| Compound | Symmetry | System | Functional | Remark | Result |
|---|---|---|---|---|---|
| 1,3-cyclohexadiene adsorbed on Mo(110) precovered with 1.8 CH2CHCHCH2 per nm² | - | 1.12 nm² cell, chd: 1,3-cyclohexadiene | rev-vdW-DF2 | the layer has a lower arrangement that the search missed | shortest adsorbate-to-substrate C–Mo bond distance 2.15 Å; shortest adsorbate-to-substrate H–Mo bond distance 1.95 Å; d_max(C-C) within the adsorbate 1.53 Å; adsorbate C–H bond length 1.17 Å |
| clean ZnO(10-10) (wurtzite) | - | reaction Si2Cl6 → SiCl3* + SiCl3* (dissociative adsorption; SiCl3 = trichlorosilyl), A = 1.34 nm² per surface cell | r²SCAN+rVV10 | - | Si–O distance for the bond formed in the reaction, in the product 1.59 Å; Si–Zn distance for the bond formed in the reaction, in the product 2.39 Å |
| gas-phase dissociation Mn(iPr-amd)2 → Mn(iPr-amd) + iPr-amd | - | iPr-amd: N,N'-diisopropylacetamidinato | PBE0-D3(BJ)//ωB97X-D3(BJ) | not checked against measurements | 0 K bond dissociation energy 3.99 eV |
| O vacancy near the interface of SiO2 on the (0001) and (000-1) faces of 4H-SiC | - | 5.6 Å into the amorphous SiO2 from interface 2, the C face, (000-1), of 4H-SiC against SiO2, total charge 0, reaction: Si-Si + a free H atom → Si• + H-Si, or a bridge of H | DFT-r2SCAN | one path at one site in one model; not checked against measurements | relative energy of the initial state, neutral site plus free H atom as reference -0.06 eV; ETS − E(neutral site) − E(free H atom) 0.05 eV; final-state energy relative to the neutral site and a free H atom -1.15 eV |
| a-InGaZnO (In:Ga:Zn = 5:1:3) | - | O atom (bonded to 4 In; 2.97 Å from the defect) at interstitial H (charge +1; as a hydroxyl; nearest metals Zn at 2.6 Å, In at 2.6 Å, In at 2.7 Å, In at 2.7 Å and In at 2.8 Å) | DFT-r2SCAN | not checked against measurements; a learned potential made the glass; without the cell's charged background, about 0.2 eV higher per unit of positive charge; with the core hole its sign may differ | initial-state oxygen 1s core-electron binding energy minus its mean value in the film without defects 0.47 eV; initial-state chemical shift of the O 1s XPS binding energy from the same atom's defect-free value 0.08 eV |
| O vacancy with 2 Al substituting for 2 neighboring Hf near the a-HfO2/a-In2O3 interface | - | 1.0 angstroms inside the HfO2 (amorphous) from interface 1 | TASK | one site in one model; a metastable level in HSE06; involves a charge at which the stack's own anions bond to each other; the same calculation in HSE06 missed its lab check | defect level (+2/+1) above EV of a-In2O3 0.49 eV |
| alpha-Ga2O3 | R-3c | S on O's site, neutral, 1e20 defects/cm³, averaged over directions | HSE06 (partly with r²SCAN force constants) + T-matrix and Boltzmann transport | the same calculation in r2SCAN missed its lab check | 200 K lattice thermal conductivity 20.8 W/mK; 400 K lattice thermal conductivity 9.77 W/mK; 600 K lattice thermal conductivity 6.58 W/mK |
| hydroxylated monoclinic HfO2(-111) surface (2.3 terminal OH/nm², 2.3 bridging OH/nm²) | - | surface Hf atom (bonded to 6 O, and to O of the adsorbate; 1.5 Å below the adsorbate-free surface's top heavy atom) beside the adsorbed product of the step O-HfBr3* + H2O → O-HfBr2(OH)* + HBr (earlier: HfBr4 binds at O-H and loses Br as HBr), coverage 0.76 × 10¹⁴ cm⁻² | r²SCAN+rVV10 | the product may have lower forms | d_min(Hf–O) 2.07 Å; max. Hf-O bond distance 2.32 Å; r(Hf_surf–O_ads) 2.17 Å |
| the gas-phase insertion TiBr4 + SiHCl → Ti(SiHBrCl)Br3 | - | - | ωB97X-D3(BJ) | - | entropy of reaction at 298 K and 1 bar -149.7 J/(mol K); ΔZPE_rxn 9.6 kJ/mol |
| clean GaP(110) | - | etch step *GaF2 + F2(g) → *GaF2-F + F (on 1 P), where F is shared with Ga (F2 splitting its F-F bond; once the site has reacted with 2 F2), simulation cell of 1.25 nm² | r²SCAN+rVV10 | a surface atom is also pulled from its site | final-state length of the newly formed Ga–F bond 1.96 Å |
| a-InGaZnO4 cooled at a rate of 3 × 10¹² K/s | - | O atom (neighbours Ga at 1.88 Å (which has 4 O), Ga at 1.88 Å (5 O), In at 2.07 Å (5 O); 3.93 Å from the defect) at an O vacancy (charge 0; the missing O was bonded to 2 In, 1 Ga and 1 Zn; nearest metals Zn at 1.5 Å, In at 1.9 Å, Ga at 2.1 Å, In at 3.0 Å and Ga at 3.6 Å), broadened by 1 eV, energy scale aligned to the experimental peak of ZnO | r²SCAN with a full core hole | such values missed their lab check; a learned potential made the glass; includes a lasting rearrangement of the glass | O K-edge onset energy (σ = 0.25 Mb) 532.40 eV; E_centroid (O K-edge XAS, 528–548 eV) 538.64 eV; O K-edge XAS peak position (1st of 2 peaks) 533.5 eV; O K-edge absorption peak energy (2nd of 2 peaks) 536.9 eV |
| interstitial Ni atom in a-SiOₓ (x = 1.75) | - | most stable site in each amorphous cell, cell-averaged | HSE06 on r²SCAN geometries | not checked against measurements; the glass is a bond-switching model; charge or spin leaves the guest in some cells; an electronic state is unsure; inside a band | ε(+3/+2) − Ev -0.32 eV |